[RPBE] NaCuHBr2 in Pmmm, P = 5 GPa: density of states N(E) averaged over approximately E_F ± 0.2 eV = 0.265 states/eV per atom
[GGA-PBEsol] MnFePt6 in P4/mmm, +1.5% uniaxial strain along [110]: density of states N(E) averaged over approximately E_F ± 0.2 eV = 0.827 states/eV per atom, near-E_F spin polarization = -5.60 %, maximum site-projected spin moment = 3.724 Bohr magnetons, strain energy E_s = 2.693 meV atom⁻¹, uniaxial stress (tension positive) = 3.906 GPa